{"formula": "m-hafnium oxide", "case": "In_Hf-S_O complex", "xc": "HSE06", "remark": "In_Hf–S_O(+5) can rearrange into a lower defect; In_Hf–S_O(+5) may not be converged; a level of In_Hf–S_O may be missing", "total magnetisation (charge state +5) [μB]": 0}
{"formula": "alpha-gallium nitride", "case": "Ca_Ga-Ga_i complex", "xc": "HSE06", "total magnetisation (charge state +2) [μB]": 0, "total magnetisation (charge state 0) [μB]": 0}
{"formula": "alpha-alumina", "case": "C_Al-C_O complex", "xc": "HSE06", "remark": "the host may rearrange around C_Al–C_O(+7); C_Al–C_O(+7) may not be converged; a level of C_Al–C_O may be missing", "total magnetisation (charge state +7) [μB]": 0}
{"formula": "low quartz (silica)", "case": "Ge_Si-S_O complex", "xc": "HSE06", "remark": "the host may rearrange around Ge_Si–S_O(-2)", "total magnetisation (charge state -2) [μB]": 0}
{"formula": "2H-aluminum nitride", "case": "Y_Al-V_N complex", "xc": "HSE06", "total magnetisation (charge state +3) [μB]": 0, "total magnetisation (charge state +2) [μB]": 1, "total magnetisation (charge state +1) [μB]": 0, "total magnetisation (charge state 0) [μB]": 1, "total magnetisation (charge state -2) [μB]": 1}
{"formula": "4H-silicon carbide", "case": "Mg_Si-P_C complex", "xc": "HSE06", "total magnetisation (charge state 0) [μB]": 1, "total magnetisation (charge state -1) [μB]": 0}
{"formula": "monoclinic gallium oxide", "case": "Hf_Ga-S_O complex", "xc": "HSE06", "total magnetisation (charge state +3) [μB]": 0, "total magnetisation (charge state +1) [μB]": 0}
{"formula": "c-silicon", "case": "B_Si-S_Si complex", "xc": "HSE06", "total magnetisation (charge state +1) [μB]": 0, "total magnetisation (charge state 0) [μB]": 1}
{"formula": "baddeleyite (zirconia)", "case": "Al_Zr-H_i complex", "xc": "HSE06", "total magnetisation (charge state +1) [μB]": 1, "total magnetisation (charge state 0) [μB]": 0, "total magnetisation (charge state -2) [μB]": 0}
{"formula": "zinc-blende GaAs", "sg": "F-43m", "case": "Be on Ga's site next to Si on Ga's site", "xc": "HSE06", "total magnetisation (charge state 0) [μB]": 0}